Q: What does GGA-PBE give for Ca2ZrTiO6 (I4/m)?
A: The energy of formation is -3.18 eV/atom.

Q: What does r²SCAN give for NbCrCSi (Pmm2)?
A: The volume is 12.4 Å³/atom.